Simulation summary

rev-vdW-DF2 run on 1L-GaS on polar 1L-Ga₂Te₃ (α-In₂Se₃ type), 2×2 GaS on the tetrahedral side of a √3×√3 polar layer strained to match, 30° twist, P toward GaS (remark: not checked against measurements) finished: conduction band offset (GaS's edge minus the polar layer's) = 0.481 eV, conduction band edge of GaS relative to the vacuum below the polar layer = -4.659 eV